Calculations on RaI2 [Fm-3m] with AFQMC on cohesion (with the RPA's size correction) yield an AFQMC cohesive energy of 3.47 eV per atom and a fraction of the cohesive energy due to electron correlation of 25 %.
Calculations on W2N3 [Cm] with r2SCAN meta-GGA yield a G of 197 GPa and a modulus of elasticity of 481 GPa.
With r2SCAN meta-GGA, we obtain for SnBa2GeO6 [R-3m] an E_form of -2.4 eV per atom.
With r2SCAN+rVV10, we obtain for FeY2S4 [Cm] an E_form of -1.8 eV per atom.
Calculations on Cr5MnN3 [Cm] with DFT (PBEsol) yield a density ρ of 7.07 g/cc, an energy above the lowest-energy combination of other phases of 19 meV/atom and a N(EF) of 0.95 per eV per atom.
Calculations on the (001) surface of Hf4FeC3P2 [P21/m] with r2SCAN meta-GGA yield a surface energy per unit area of 1.7 J m⁻².
Calculations on HfWO5 [P-1] with r2SCAN+rVV10 yield a magnetic moment per atom of 0.0 μB per atom.
With r2SCAN meta-GGA, we obtain for Zn4Ta2N [P3] a V/N of 14 Å³ per atom.
With r2SCAN meta-GGA, we obtain for GaZn3Ni8Co4 [Pm-3m] a magnetic moment per atom of 0.7 μB per atom.
Calculations on CaPbC2O6 [P2_1/c] with r2SCAN meta-GGA yield a V/N of 13 Å³ per atom.
Calculations on MgNiGe3As4 [P-1] with r2SCAN+rVV10 yield a density ρ of 5.22 g/cc, an energy above the lowest-energy combination of other phases of 89 meV/atom, an E_coh of 3.63 eV per atom and a N(EF) of 0.16 per eV per atom.
Calculations on KAsTeO6 [P312] with r2SCAN+rVV10, at 300 K with vibrations yield a r2SCAN volume at room temperature including vibrational effects of 14.57 Å³ per atom.